First-principles data

When a nitrogen interstitial complexed with a phosphorus substitutional on nitrogen in hexagonal gallium mononitride (q = +1) is calculated with r²SCAN, the Bader charge on a single Ga atom at 1.1 Å from the defect centre is 1.30 e, the Bader charge on a single N atom at 2.1 Å from the defect centre is -1.73 e, the net Bader charge of one nitrogen atom located 2.2 Å from the center of the defect, for the lower-valued of 2 kinds of site there is -1.77 e, the Bader charge of one N atom 2.2 Å from the defect center (higher value of the 2 types at that distance) is -1.59 e, the Bader charge on a single N atom at 2.4 Å from the defect centre is -1.60 e and the Bader charge on a single Ga atom at 2.9 Å from the defect centre is 1.63 e.
When CH3CH2CH2N(CH3)CH3 adsorbed on Ni/Si-terminated NiSi(111) is calculated with detailed balance with unit sticking on optB88-vdW//rev-vdW-DF2 (remark: the same calculation in rev-vdW-DF2 missed its lab check on binding energies), the log10(k_des/s⁻¹) at 200 °C is 3.2, the log10(k_des/s⁻¹) at 300 °C is 5.7 and the log10(k_des/s⁻¹) at 400 °C is 7.5.
We ran HSE on polar orthorhombic (Pca21) ZrO2 with N on 3.12% of the anion sites and compensating vacancies on 1.56% of the O sites (stress-free, Zr32O61N2 cell, single domain, axis 1 the long one and 3 along the polarization as counted from fluorite) (remark: not checked against measurements) and found that its piezoelectric coefficient e33 is -1.02 C/m², its piezoelectric coefficient e31 is -1.62 C/m², its piezoelectric coefficient e32 is -1.54 C/m², its piezoelectric coefficient e15 is -0.24 C/m² and its piezoelectric coefficient e24 is 0.63 C/m².
When an In atom (neighbours O at 2.10, 2.16, 2.16, 2.27 and 2.36 Å; H at 1.84 Å; nearest metal Ga at 2.85 Å; 1.84 Å from the defect) at an O vacancy holding two H (charge 0; as two H on metals; the missing O was bonded to 3 In and 1 Zn; nearest metals Zn at 2.1 Å, In at 2.2 Å, In at 2.3 Å, In at 2.5 Å and Zn at 3.1 Å) in amorphous multicomponent oxide with In, Ga and Zn cations in a mole ratio of 4:2:3 is calculated with LAK on r2SCAN geometries (remark: such values missed their lab check, which had only other elements; a learned potential made the glass), the quadrupole coupling constant C_Q of ¹¹⁵In is -262 MHz and the asymmetry parameter η of the electric field gradient tensor is 0.86.
We ran PBE0-D3(BJ)//ωB97X-D3(BJ) on the gas-phase dissociation HfF3(NH3) → HfF2(NH3) + F (remark: not checked against measurements; the spin-orbit correction may lower a closed shell slightly too much) and found that its BDE at 0 K is 6.70 eV.
We ran transition-state theory on rev-vdW-DF2//r2SCAN+rVV10 on the reaction [C2F3O2]* + Ru(EtCp)2 → EtCp* + [C2F3O2]Ru(EtCp) (Ru(EtCp)2 = bis(ethylcyclopentadienyl)ruthenium) at a full inhibitor layer of CF3COOH (bound by CF3COOH + OH* → C2O2F3* + H2O; 3.4 per nm²) on amorphous SiO2 with 4.1 OH per nm² (1.45 nm² cell, gas at 10 Pa) (remark: not checked against measurements; crowded by its periodic images; from a constrained structure, not a true saddle; one patch of a glass that a learned potential made; the slab has a lower form; with estimated vibrations) and found that its Arrhenius E_a of the reaction from the adsorbed state at 250 °C is 3.33 eV and its log10 of the rate constant from the adsorbed state in s⁻¹ at 250 °C is -21.0.
When C₆H₆ adlayer on Si-terminated TiSi₂ (C54) (111) (1.36 nm² surface supercell) is calculated with rev-vdW-DF2 (remark: not checked against measurements; the surface itself rearranges; a forced packing, past saturation), the average chemisorption or physisorption energy per adsorbate at 4.4 per nm², negative if bound is 1.14 eV.
When the reaction Ru(C6H6)(chd)* → Ru(cyclo[CCHCHCHCHCH])(chd)* + H* on Ru(0001) precovered with 7.5 O per nm² (1.59 nm² cell, chd: 1,3-cyclohexadiene) is calculated with RPBE//rev-vdW-DF2 (remark: the barrier may be too high, as the path starts above the reactants' lowest state; the reactant is unbound in this method, so this means little), the E_a from the adsorbed reactant is 0.85 eV.
When an O atom (bonded to 1 In and 2 Ga; 3.71 Å from the defect) at an O vacancy (charge 0; the missing O was bonded to 1 In and 2 Ga; nearest metals In at 1.4 Å, Ga at 2.0 Å, Ga at 2.5 Å, Zn at 3.5 Å and Ga at 3.5 Å) in amorphous In-Ga-Zn oxide (In:Ga:Zn = 2:3:1) is calculated with HSE06 on r2SCAN geometries (remark: such values missed their lab check; a learned potential made the glass), the ¹⁷O quadrupolar coupling constant C_Q is 3.78 MHz.
When the reaction Si-O + HCl → Si-Cl + H-O of one molecule with one Si-O bond in phosphosilicate glass with one P to eight Si (modelled as Si32P4O74) (at one 1.63 Å bond picked for a low product, with the attacked Si bonded to 4 O, and the leaving O to 2 Si at an angle of 137° to the bond) is calculated with PBE0-D3(BJ) on r2SCAN+rVV10 geometries (remark: not checked against measurements; the glass is a bond-switching model; the starting state may be no true minimum), the insertion energy of the intact molecule from the gas phase to a site beside the bond in the empty glass is -0.40 eV.
When the reaction O(surface) + F2(g) → 2 F(surface) + 1/2 O2(g) on rearranged form of fluorinated rutile TiO2(110), with terminal F and bridging F, after replacing 0.9 O per nm² by 2 F each (surface unit cell of 1.15 nm²) is calculated with rev-vdW-DF2//r2SCAN+rVV10 (remark: not checked against measurements; sensitive to the slab's thickness), the coverage-averaged reaction energy, 0 → this coverage is -3.99 eV.
We ran HSE06 on r2SCAN geometries on an In atom (bonded to 6 O; 3.29 Å from the defect) at an O vacancy holding one H (charge -1; as H on metal; the missing O was bonded to 3 In and 1 Ga; nearest metals In at 1.6 Å, In at 1.7 Å, In at 2.5 Å, In at 3.3 Å and In at 3.4 Å) in amorphous In-Ga-Zn oxide (In:Ga:Zn = 4:1:1) (remark: such values missed their lab check, which had only other elements; a learned potential made the glass; it may ionize in a larger cell; metals trap two of the electrons, and in HSE06 such forms are almost never as stable as charge +1) and found that its quadrupole coupling constant C_Q of ¹¹⁵In is -242 MHz.